Calculated properties

ZnSe (space group F-43m), N on Se's site at the Se core of the 30° Shockley partial, Burgers vector 1/6⟨112⟩, line along ⟨110⟩, glide plane (111), lowest core structure found, one defect per 16.0 Å of line by HSE06 on r2SCAN geometries (remark: the same calculation in r2SCAN missed its lab check in Si; includes the potential of a charged line, which depends on the cell) -> defect–dislocation interaction energy, attraction counted as positive, Fermi energy 1.03 eV above the valence band edge 0.58 eV, defect–dislocation interaction energy, attraction counted as positive, Fermi energy 2.31 eV above the valence band edge -0.22 eV
gaseous PMe2(iPr), name: isopropyldimethylphosphine by binary-encounter-Bethe (BEB) theory on G0W0 levels//ωB97X-D3(BJ) (remark: this method missed its lab check) -> maximum of the total ionization cross section σ_ion(E) for electron collisions 19.6 Å²
a free-standing (100) film of 6 cation layers cut from cubic (fluorite, Fm-3m) CeO2, with 1 × (O replaced by 2 F) on each face per 29 Å² cell by one-shot HSE06 on r2SCAN+rVV10 orbitals and geometries (remark: not checked against measurements) -> specific surface energy (mean of both faces, relative to the crystal and free HF and H2O at 0 K) 0.2 J/m2, energy relative to the bulk cubic (fluorite, Fm-3m) phase and free HF and H2O at 0 K 49.0 meV per cation, substitution energy per O replaced with 2 F, relative to the clean slab, with HF as reactant and H2O as by-product (negative if exothermic) -2.482 eV, Δ(E_vac − E_VBM) relative to the bare film (bulk VBM, mean of the two faces) 0.41 eV
an extra Ni atom in hydrogenated amorphous silicon carbide (SiC:H) with 42% H, charge 0, mean over cells' lowest sites by PBEsol on r2SCAN geometries (remark: not checked against measurements; the glass is a bond-switching model) -> solution energy relative to bulk Ni 0.72 eV, solution energy relative to a free Ni atom -4.74 eV
non-crystalline SiO2 with free OH at an areal density of 1.4 nm⁻², etch step (*O)3SiF + HF(g) + NH3(g) → (*O)2SiF2 + *OH + NH3(g) (HF breaking the Si-O back bond, with NH3 as the proton's relay), Si center, neighbors before reaction F (1.58 Å), O (1.63 Å), O (1.63 Å) and O (1.65 Å), scission of the 1.65 Å bond, 1.45 nm² cell by r2SCAN+rVV10 (remark: one patch of a glass that a learned potential made; one site of one small amorphous model; the saddle covers only a later part of the step; the surface is metastable, as it has a lower form) -> zero-point correction to the activation barrier (from the start of the path) -0.04 eV, zero-point energy correction to the TS energy with respect to the isolated reactants 0.22 eV
monolayer GaSe-type AlTe on a polar monolayer of α-In2Se3, 1×1 on 1×1 cells, the polar layer strained to fit, the polar layer's dipole towards GaSe-type AlTe, which lies on its fourfold side by optB86b-vdW (remark: not checked against measurements; sensitive to the choice of valence shells) -> interlayer E_bind 19.18 meV/Å^2, interlayer separation measured between the facing planes of atoms 3.160 angstrom
hydroxylated α-Al2O3(0001) slab with 15.3 bridging OH per nm² of surface, ordered monolayer of the silanetriol C11H27NO3Si (O-H* + R-Si(OH)3 → O-Si(OH)2R* + H2O, R = 11-aminoundecyl), 5.11 molecules/nm², 1 per cell by rev-vdW-DF2 (remark: not checked against measurements; the silanes aren't cross-linked) -> SAM formation energy per molecule vs the unfunctionalized surface and gas-phase precursor (negative if exothermic) -0.89 eV, monolayer formation energy per unit area from the uncoated surface and the gas (negative if favourable) -4.6 eV/nm²
a-InZnO (In:Zn = 1:5), O atom (bonded to 4 Zn; 1.69 Å from the defect) at an O vacancy (charge +2; the missing O was bonded to 1 In and 3 Zn; nearest metals Zn at 1.7 Å, Zn at 1.9 Å, Zn at 2.5 Å, In at 2.7 Å and Zn at 3.3 Å) by DFT (r2SCAN) (remark: such values missed their lab check; a learned potential made the glass; includes a lasting rearrangement of the glass) -> ¹⁷O QCC (C_Q) -2.98 MHz, quadrupole asymmetry parameter η 0.49
reaction 5 Ni(dmap)2(g) + 13 Al(C2H5)3(g) → Ni5Al3(s) + 10 Al(C2H5)2(dmap)(g) + 19/2 C2H4(g) + 19/2 C2H6(g), dmap: 1-dimethylamino-2-propoxide by ωB97M-V with measured sublimation enthalpies and rev-vdW-DF2's formation energy of the solid (remark: this method missed its lab check) -> ΔH_rxn(298 K) -25.42 eV
gaseous SiH(OH), name: hydrido(hydroxo)silicon by binary-encounter-Bethe (BEB) theory on G0W0 levels//ωB97X-D3(BJ) (remark: not checked against measurements) -> electron energy at the peak of the ionisation cross section 68 eV
W(CO)6 adsorbed on bare Pd(111), coverage 0.95 per nm², intact by r2SCAN+rVV10 (remark: this method missed its lab check; at best metastable, as a reacted form is lower in r2SCAN+rVV10) -> adsorption energy E_ads (negative = exothermic) -2.77 eV
monoclinic HfO2, W-on-Hf substitution neighboring a S-on-O substitution, ground-state structure at each charge state q by hybrid DFT (HSE06) (remark: not checked against measurements) -> lowest principal elastic dipole moment at charge +2 and E_F = E_v (positive sign: defect expands the lattice) -6.3 eV, intermediate principal value of the elastic dipole tensor (positive = expansive) for charge state +2, Fermi level at the VBM 0.6 eV, largest elastic dipole eigenvalue at charge +2, Fermi energy at the valence-band maximum (positive if the lattice expands) 15.5 eV
gaseous YH(tBu)2, name: bis(tert-butyl)hydridoyttrium by B2GP-PLYP-D3(BJ)//ωB97X-D3(BJ) (remark: not checked against measurements) -> vertical ionisation energy (VIE) 7.25 eV, adiabatic ionization energy (rearranged cation) 6.46 eV, adiabatic electron affinity (rearranged anion) 0.64 eV, VDE (rearranged anion) 0.80 eV
2H-WSe2:Te (P63/mmc, 6.25% Se-site substitution, [Te] = 2.0×10²¹ cm⁻³), bulk layered material, ordered neutral dopants, lattice constants fixed at pristine r2SCAN+rVV10 values, SOC neglected by TASK on r2SCAN+rVV10 geometries (remark: not checked against measurements) -> height of the conduction valley at 0.25 of the K-to-H distance above the conduction band minimum in the pristine host 0.096 eV, Δ energy of the conduction valley 0.25 of the way from K to H above the CBM, doped vs. undoped 0.110 eV, energy separation of the K valence valley below the VBM in the pristine host 0.222 eV, shift on doping of the K hole-valley depth below the valence band maximum -0.023 eV
the gas-phase reaction Hf(MeCp)2(CH3)2 + HOSiH2OSiH2OH → Hf(OSiH2OSiH2OH)(MeCp)2(CH3) + CH4, path: direct proton transfer from the second OH; second reactant: a molecular model of a pair of neighbouring silanols; surface modeled: silica by transition-state theory with Eckart tunneling on PBE0-D3(BJ)//ωB97X-D3(BJ) (remark: not checked against measurements) -> log₁₀[k_∞(100 °C)/(cm³ molec⁻¹ s⁻¹)] -19.3, log₁₀[k_∞(200 °C)/(cm³ molec⁻¹ s⁻¹)] -19.1, log₁₀[k_∞(300 °C)/(cm³ molec⁻¹ s⁻¹)] -18.9, log₁₀[k_∞(400 °C)/(cm³ molec⁻¹ s⁻¹)] -18.7
rutile (TiO2), vanadium-on-Ti substitution, net spin moment: 0 μB for charge +1, 1 μB for charge 0 by hybrid DFT (HSE06) (remark: depends on the cell's size) -> (+1/0) level relative to the valence band maximum 1.66 eV, (+1/0) level's depth below the conduction band minimum 1.76 eV